With HISS, we obtain for Y5O7 in C2/m (+3% uniaxial strain along [010]) a density of states N(E) averaged over approximately E_F ± 0.4 eV of 0.118 states/eV per atom, an E_strained − E_unstrained of 9.754 meV per atom and a uniaxial tensile stress (negative in compression) of 7.631 GPa.

Calculations on Ge2AlTaO6 in R-3, rhombohedral with r2SCAN+rVV10 yield a volume per atom of 13.8 Å^3/atom.

With HSEsol, we obtain for Bi2SiN2O2 in P-3m1, trigonal (fixed Bi2CN2O2 cell) a threshold energy for strong absorption (10 per micrometer) of 1.982 eV, a reflectance R at λ = 589 nm of 28.58 %, an index of refraction n for 589 nm light of 3.179, an extinction coefficient k at 589 nm of 0.586, an index of refraction n for 193 nm light of 2.556 and an extinction coefficient k at 193 nm of 1.612.

With rVV10, we obtain for Nb2MoReSe8 in P3m1 a volume per atom of 22.2 Å^3/atom.

Calculations on CH3N3O2Se in P-1, triclinic with HISS (remark: doubtful) yield an orientationally averaged effective hole mass (harmonic average) of 3.489 m0.

Calculations on Ti2SbBi in R-3m, rhombohedral with PET-OMat-S (machine-learned potential) yield an elastic tensor component C44 of 41.11 GPa, a ν_H of 0.354, a polycrystalline longitudinal elastic wave velocity v_l of 3.745 km s⁻¹, a v_t (polycrystal) of 1.779 km s⁻¹ and a Debye temperature from elastic constants of 209.2 K.

Calculations on SrPbSn2O6 in I-42m, tetragonal ((100) biaxial strain, ε = +3%) with WC yield an electron effective mass of 0.44 m0.

Calculations on TaAg in Cmme, orthorhombic with PBEsol yield a v_t (polycrystal) of 1.813 km s⁻¹ and a Debye temperature from elastic constants of 236.2 K.